{"formula": "Ba5V5O14", "sg": "P-3m1", "case": "point defect P_V (site 2 of 3), 1 in every 5 substituted", "xc": "DFT (LDA)", "density of states within about 0.4 eV of the Fermi level [states/eV per atom]": 0.245, "spin polarisation near the Fermi level [%]": 28.29, "net spin moment of the cell [μB]": 3.546, "largest spin moment on one atom [μB]": 1.448}
{"formula": "PdNi5", "sg": "P-62m", "case": "(10-10) surface, d_slab = 3.8 Å", "xc": "HSE12s", "magnetic moment [μB per atom]": 0.9}
{"formula": "distrontium silicate", "sg": "Fddd", "case": "(010) surface, d_slab = 5.1 Å", "xc": "DFT (PBEsol)", "electron affinity [eV]": 2.3}
{"formula": "Cu2Sn3", "sg": "P63/mmc", "xc": "DFT (r2SCAN)", "volume [Å³ per atom]": 21}
{"formula": "MgIn2P2", "sg": "P63/mmc", "xc": "hybrid DFT (HSE06)", "density of states within about 0.2 eV of the Fermi level [states/eV per atom]": 0.023}
{"formula": "Co2NiGa3", "sg": "P-3m1", "xc": "PBEsol+DMFT", "computed band gap [eV]": 0.0}
{"formula": "Pd7SnGe2", "sg": "I4/mmm", "case": "(100) surface, 4.0 Å film", "xc": "DFT (r2SCAN)", "remark": "doubtful", "density of states within about 0.2 eV of the Fermi level [states/eV per atom]": 0.415}
{"formula": "Ba2Fe2OSe2F2", "sg": "I4/mmm", "case": "(100) surface, 6.2 Å film", "xc": "DFT (PBEsol)", "density of states within about 0.2 eV of the Fermi level [states/eV per atom]": 0.547, "largest spin moment on one atom [μB]": 3.090}
{"formula": "Ba3Fe3Si2NbO14", "sg": "P321", "case": "point defect Ga_Si, 1 in every 4 substituted", "xc": "DFT (r2SCAN)", "remark": "not the ground state", "lattice constant a [Å]": 8.576, "lattice constant c [Å]": 5.255, "mean distance from the doped site to its 4 nearest neighbours [Å]": 1.840, "change in volume per atom [%]": 0.252}
{"formula": "Zr2NiZn3", "case": "(10-10)-oriented film, ca. 9 Å thick, in the ordered crystal's own setting, outermost Zn sites occupied by Ag", "xc": "DFT (PBEsol)", "density of states within about 0.2 eV of the Fermi level [states/eV per atom]": 0.976, "spin polarisation near the Fermi level [%]": 7.04, "largest spin moment on one atom [μB]": 0.334}
{"formula": "La2Co3RuGe4", "sg": "P-4m2", "case": "neutral point defect V_Co (site 2 of 3), 30-atom supercell, referenced to the pure elements", "xc": "optPBE-vdW", "remark": "doubtful: it includes the strain energy of another functional's geometry", "formation energy [eV]": 0.7}
{"formula": "LaGa2Ge2", "sg": "P-3m1", "xc": "PET-OMat-S (machine-learned potential)", "volume [Å³ per atom]": 23}
{"formula": "ZrIr", "sg": "Cmcm", "case": "(001) surface, d_slab = 4.3 Å", "xc": "DFT (LDA)", "remark": "doubtful: it includes the strain energy of another functional's geometry", "surface energy [J/m²]": 2.4}
{"formula": "Ru2CoPtAl4", "sg": "Cmmm", "case": "neutral point defect Pt_Ru, 32-atom supercell, referenced to the pure elements", "xc": "DFT (r2SCAN)", "formation energy [eV]": -1.1}
{"formula": "Lu3InS2O4", "sg": "P1", "xc": "DFT (PBEsol)", "remark": "doubtful", "hole mass (harmonic mean over directions) [m_e]": 2.305}
{"formula": "Zn6SeTe5", "sg": "Cm", "case": "neutral point defect V_Te (site 5 of 5), 36-atom simulation cell", "xc": "WC", "computed widest gap near the Fermi level [eV]": 0.988, "computed gap between filled and empty levels [eV]": 0.988}
{"formula": "Mg2Zn3O5", "sg": "Cm", "case": "point defect Mn_Zn (site 1 of 2), 1 in every 9 substituted", "xc": "PBE0", "computed widest gap near the Fermi level [eV]": 3.168, "computed gap between filled and empty levels [eV]": 3.168, "net spin moment of the cell [μB]": 5, "largest spin moment on one atom [μB]": 4.479, "expt.": "Zn0.6Mg0.4O (alloy, wurtzite, P63mc): optical gap = 4.35 eV (film, 298 K, approximate, excitonic absorption edge, barrier layers, optical transmittance)"}
{"formula": "V6WMo", "sg": "Amm2", "case": "Ta substituting for Mo, 1 in 4", "xc": "DFT (r2SCAN)", "density of states within about 0.4 eV of the Fermi level [states/eV per atom]": 1.273}
{"formula": "Ag2SbF8", "sg": "C2/m", "xc": "DFT (r2SCAN)", "volume [Å³ per atom]": 15}
{"formula": "dicobalt boride", "sg": "I4/mcm", "xc": "PBEsol+DMFT", "largest lasting moment of a d shell in the paramagnet [μB]": 0.459, "largest instantaneous moment of a d shell [μB]": 1.493}
{"formula": "ScNbSi", "sg": "P4/nmm", "xc": "PET-OMAD-S (machine-learned potential)", "volume [Å³ per atom]": 18}
{"formula": "HfZr2Ag", "sg": "P4/mmm", "case": "(110) surface, d_slab = 8.9 Å", "xc": "DFT (r2SCAN)", "surface energy [J/m²]": 1.8}
{"formula": "Ba2Rh2Zn", "sg": "R-3m", "case": "(11-20) surface, d_slab = 6.7 Å", "xc": "DFT (r2SCAN)", "mean distance to the nearest neighbour [Å]": 2.577, "distance between the film's outermost nuclei [Å]": 5.456, "shortest distance between two atoms [Å]": 2.497}
{"formula": "Mg2NiPdO6", "sg": "R3", "xc": "DFT (r2SCAN)", "density [g/cm³]": 5.204, "mean distance to the nearest neighbour [Å]": 1.916, "lattice constant a [Å]": 5.018, "lattice constant c [Å]": 13.59, "mean distance from Ni to its 6 nearest neighbours [Å]": 1.885, "mean distance from Pd to its 6 nearest neighbours [Å]": 1.998}
{"formula": "LaCoN3", "sg": "C2/m", "case": "(010) surface, d_slab = 4.0 Å", "xc": "DFT (r2SCAN)", "mean distance to the nearest neighbour [Å]": 1.627, "distance between the film's outermost nuclei [Å]": 2.608, "shortest distance between two atoms [Å]": 1.182}
{"formula": "ScNiC2", "sg": "P4/nmm", "case": "(100) surface, 10.0 Å film", "xc": "DFT (r2SCAN)", "mean distance to the nearest neighbour [Å]": 1.739, "distance between the film's outermost nuclei [Å]": 8.404, "shortest distance between two atoms [Å]": 1.310}
{"formula": "Mn3Fe", "case": "(0001) film, about 12 Å thick ({0001} on the underlying hexagonal axes)", "xc": "DFT (PBEsol)", "lattice constant a [Å]": 4.899, "mean distance to the nearest neighbour [Å]": 2.325, "height between the outermost atoms [Å]": 9.703}
{"formula": "Hf6CuAs2", "sg": "P-62m", "xc": "PET-OMat-S (machine-learned potential)", "bulk modulus [GPa]": 131}
{"formula": "CuCdAlS3", "sg": "Cm", "xc": "BEEF-vdW", "remark": "doubtful: it includes the strain energy of another functional's geometry", "formation energy [eV per atom]": -0.8}
{"formula": "MgVO2", "sg": "I41/amd", "case": "point defect Mo_V, 1 in every 8 substituted", "xc": "AM05", "remark": "doubtful: the moment doesn't fit the electron count, so bands are partly filled on this k-mesh", "net spin moment of the cell [μB]": 1.127, "largest spin moment on one atom [μB]": 2.308}
{"formula": "U2Co2Sn", "sg": "P4/mbm", "xc": "DFT (LDA)", "density of states within about 0.2 eV of the Fermi level [states/eV per atom]": 1.989, "spin polarisation near the Fermi level [%]": 43.94, "largest spin moment on one atom [μB]": 0.606}
{"formula": "PdIn6", "sg": "P4/mmm", "case": "neutral point defect In_i, 28-atom simulation cell", "xc": "DFT (r2SCAN)", "largest shift of a host atom [Å]": 0.266}